Computed values

| crystal | functional | shortest film–substrate distance [Å] | dipole potential step across the interface [eV] |
|---|---|---|---|
| Im-3m Fe(110) on Pnma CaZrO3(001), fit 2 | r²SCAN+rVV10 | 2.03 | 2.45 |